First-principles data

| Crystal | Case | Theory | Remark | Principal ²⁷Al hyperfine coupling of smallest magnitude [MHz] | Aluminum-27 A-tensor principal value ranked second by magnitude [MHz] | Largest-magnitude principal value of the ²⁷Al hyperfine tensor [MHz] |
|---|---|---|---|---|---|---|
| w-AlN | substitutional Ca on the Al site paired with substitutional Zr on the Al site, charge -1, spin 1/2, about Cs symmetry, nucleus: Al with 4 N at 1.84 to 1.90 Å, 3.21 Å from the atom with the most spin, mean of 2 alike | hybrid DFT (HSE06) | the isotropic part lacks core polarization | 33.3 | 33.7 | 39.4 |